Relaxed structures from a DFT study of the recoil ejection of Ru from the surface of initially bare Ru(0001), then modified (added O: 4.0 per nm²)

They can include metastable forms, forms that only their symmetry keeps from distorting, and reference structures, such as a clean host or a free molecule. Many lattices were held, and may come from another functional. Learned potentials proposed many of the starting structures, and made any amorphous part.

A slab (3 O and 60 Ru atoms), relaxed in PBEsol with the first 24 atoms held:
63
Lattice="9.3427 0 0 -4.6713 8.091 0 0 0 23.7" pbc="T T F"
Ru 3.114 0 2
Ru 7.786 0 2
Ru 0.779 1.349 2
Ru 5.45 1.349 2
Ru -1.557 2.697 2
Ru 3.114 2.697 2
Ru 0.779 4.045 2
Ru 5.45 4.045 2
Ru -1.557 5.394 2
Ru 3.114 5.394 2
Ru -3.893 6.742 2
Ru 0.779 6.742 2
Ru 1.557 0 4.126
Ru 6.229 0 4.126
Ru -0.779 1.349 4.126
Ru 3.893 1.349 4.126
Ru 1.557 2.697 4.126
Ru 6.229 2.697 4.126
Ru -0.779 4.045 4.126
Ru 3.893 4.045 4.126
Ru -3.114 5.394 4.126
Ru 1.557 5.394 4.126
Ru -0.779 6.742 4.126
Ru 3.893 6.742 4.126
Ru 0.778 1.342 6.238
Ru 5.447 1.344 6.241
Ru 3.112 2.693 6.209
Ru 7.78 2.693 6.238
Ru 0.776 4.041 6.241
Ru 5.449 4.039 6.238
Ru -1.56 5.39 6.209
Ru 3.109 5.39 6.238
Ru 0.778 6.736 6.238
Ru 5.447 6.738 6.241
Ru -1.562 8.087 6.238
Ru 3.112 8.087 6.209
Ru 1.558 0.002 8.338
Ru 6.23 2.699 8.338
Ru 1.558 5.396 8.338
Ru 3.902 1.327 8.383
Ru -0.767 1.368 8.388
Ru 1.534 2.694 8.383
Ru -0.77 4.024 8.383
Ru 3.904 4.065 8.388
Ru 6.205 5.391 8.383
Ru 3.902 6.721 8.383
Ru -0.767 6.762 8.388
Ru 1.534 8.088 8.383
Ru 3.111 2.692 10.368
Ru -1.56 5.389 10.368
Ru 3.111 8.086 10.368
Ru 5.401 1.264 10.465
Ru 0.723 1.429 10.465
Ru -1.46 2.689 10.465
Ru 0.73 3.961 10.465
Ru 5.395 4.126 10.465
Ru 3.212 5.386 10.465
Ru 5.401 6.658 10.465
Ru 0.723 6.823 10.465
Ru -1.46 8.084 10.465
O 1.561 0.008 11.582
O 6.233 2.704 11.582
O 1.561 5.402 11.582

A slab (3 O and 60 Ru atoms), relaxed in RPBE with the first 24 atoms held:
63
Lattice="9.3427 0 0 -4.6713 8.091 0 0 0 23.7" pbc="T T F"
Ru 3.114 0 2
Ru 7.786 0 2
Ru 0.779 1.349 2
Ru 5.45 1.349 2
Ru -1.557 2.697 2
Ru 3.114 2.697 2
Ru 0.779 4.045 2
Ru 5.45 4.045 2
Ru -1.557 5.394 2
Ru 3.114 5.394 2
Ru -3.893 6.742 2
Ru 0.779 6.742 2
Ru 1.557 0 4.126
Ru 6.229 0 4.126
Ru -0.779 1.349 4.126
Ru 3.893 1.349 4.126
Ru 1.557 2.697 4.126
Ru 6.229 2.697 4.126
Ru -0.779 4.045 4.126
Ru 3.893 4.045 4.126
Ru -3.114 5.394 4.126
Ru 1.557 5.394 4.126
Ru -0.779 6.742 4.126
Ru 3.893 6.742 4.126
Ru 0.775 1.343 6.294
Ru 5.443 1.337 6.299
Ru 3.111 2.692 6.255
Ru 7.782 2.691 6.294
Ru 0.772 4.034 6.299
Ru 5.446 4.04 6.294
Ru -1.56 5.389 6.255
Ru 3.111 5.388 6.294
Ru 0.775 6.737 6.294
Ru 5.443 6.731 6.299
Ru -1.56 8.085 6.294
Ru 3.111 8.086 6.255
Ru 1.557 0.001 8.425
Ru 6.229 2.698 8.425
Ru 1.557 5.395 8.425
Ru 3.904 1.323 8.494
Ru -0.766 1.371 8.504
Ru 1.53 2.694 8.494
Ru -0.767 4.02 8.494
Ru 3.906 4.068 8.504
Ru 6.201 5.391 8.494
Ru 3.904 6.717 8.494
Ru -0.766 6.765 8.504
Ru 1.53 8.088 8.494
Ru 3.111 2.691 10.515
Ru -1.561 5.388 10.515
Ru 3.111 8.085 10.515
Ru 5.402 1.266 10.632
Ru 0.726 1.424 10.63
Ru -1.466 2.689 10.63
Ru 0.731 3.963 10.632
Ru 5.397 4.121 10.63
Ru 3.206 5.386 10.63
Ru 5.402 6.66 10.632
Ru 0.726 6.818 10.63
Ru -1.466 8.083 10.63
O 1.562 0.008 11.806
O 6.233 2.705 11.806
O 1.562 5.402 11.806
